1. nickel aluminum germanide Ni$_2$Al$_2$Ge (space group P$\bar{3}$m1, #164): MACE-MPA-0 (machine-learned potential) bulk modulus 141 GPa
2. CaYIr$_4$ intermetallic (space group F$\bar{4}$3m, #216): DFT (PBEsol) bulk modulus 202 GPa
3. Pb$_6$S$_5$Se (space group C2/m, #12): DFT (PBEsol) bulk modulus 59 GPa
4. NiPd$_4$Al$_5$ intermetallic (space group P4/mmm, #123): DFT (PBEsol) bulk modulus 171 GPa
5. TaCoGe (space group P4/nmm): HSE06 hybrid DFT bulk modulus 231 GPa
6. hafnium zirconium nitride HfZr$_3$N (space group Pm$\bar{3}$m, #221): MACE-MPA-0 (machine-learned potential) bulk modulus 133 GPa
7. Zr$_4$PtZn intermetallic (space group Cmmm, #65): HSE06 hybrid DFT bulk modulus 127 GPa
8. TaVMn$_4$Ga$_2$ intermetallic (space group I4/mmm, #139): PET-OMat-S (machine-learned potential) bulk modulus 146 GPa